r2SCAN ΔSCF on r2SCAN+rVV10 geometries predicts that a surface Zn atom (bonded to 2 O and F, and to F of the adsorbate; 2.7 Å below the adsorbate-free surface's top heavy atom) beside reacted F2 (split into 2 × F (on Zn)) on fluorinated wurtzite ZnO(10$\bar{1}$0) with 11.9 F per nm² (adsorption density 0.75 nm⁻²) (remark: its lab check passed, but had no case like this; the surface is metastable, as it has a lower form; other products may be lower) has a Zn 2p3/2 core-level shift with respect to the substrate line of 0.89 eV, a Zn 2p3/2 initial-state shift vs. the substrate line of 0.36 eV and a relaxation contribution to the Zn 2p3/2 chemical shift with respect to the substrate peak of 0.53 eV.